DFT results

PbEu(OH)$_2$Br$_2$ [Cm, No. 8] by r2SCAN meta-GGA => spin splitting between the valence band edges 3.60 eV, spin splitting between the conduction band edges 0.04 eV
Ce1 F6 Fr3 [C2/m] by r2SCAN+U => spin splitting between the valence band edges 4.44 eV, spin splitting between the conduction band edges 0.02 eV
LiGaCr$_4$Se$_8$ [F$\bar{4}$3m, No. 216] by r2SCAN meta-GGA => spin splitting between the valence band edges 0.11 eV, spin splitting between the conduction band edges 0.55 eV
TlCdFe$_2$Cl$_8$ [P1, No. 1] by r2SCAN+U+rVV10 => spin splitting between the valence band edges 0.88 eV, spin splitting between the conduction band edges 1.97 eV
C$_{14}$H$_{16}$CuN$_6$S$_2$ [Cmc2$_1$, No. 36] by r2SCAN+rVV10 => spin splitting between the valence band edges 0.07 eV, spin splitting between the conduction band edges 1.84 eV
K2Cu(C2O4)2·4H2O [P21/c] by r2SCAN+U+rVV10 => spin splitting between the valence band edges 0.36 eV, spin splitting between the conduction band edges 0.92 eV
Mn$_3$O$_5$(OH) [Cm, No. 8] by r2SCAN+U => spin splitting between the valence band edges 0.70 eV, spin splitting between the conduction band edges 0.27 eV
YCrTaO$_6$ [P$\bar{3}$1c, No. 163] by r2SCAN+U => spin splitting between the valence band edges 0.84 eV, spin splitting between the conduction band edges 1.77 eV
BiVSbO6 [C2/c] by r2SCAN+U => spin splitting between the valence band edges 0.75 eV, spin splitting between the conduction band edges 0.62 eV
Cs4CeY3Se8 [R-3m] by r2SCAN+rVV10 => spin splitting between the valence band edges 1.48 eV, spin splitting between the conduction band edges 0.03 eV
Ag(NO$_3$)$_2$ [P2$_1$/c, No. 14] by r2SCAN+rVV10 => spin splitting between the valence band edges 0.52 eV, spin splitting between the conduction band edges 2.69 eV
CsMoCl$_6$ [R3m, No. 160] by r2SCAN+U+rVV10 => spin splitting between the valence band edges 0.44 eV, spin splitting between the conduction band edges 0.70 eV
K$_2$EuWO$_4$(PO$_4$) [Ibca, No. 73] by r2SCAN meta-GGA => spin splitting between the valence band edges 0.36 eV, spin splitting between the conduction band edges 3.81 eV
Ca$_4$Zn$_3$FeSi$_8$O$_{24}$ [P1, No. 1] by r2SCAN+U => spin splitting between the valence band edges 1.34 eV, spin splitting between the conduction band edges 0.04 eV
FeVF6 [R-3] by r2SCAN+U => spin splitting between the valence band edges 2.65 eV, spin splitting between the conduction band edges 1.89 eV
KCe(CO$_3$)$_2$ [C2/c, No. 15] by r2SCAN+U => spin splitting between the valence band edges 2.12 eV, spin splitting between the conduction band edges 0.75 eV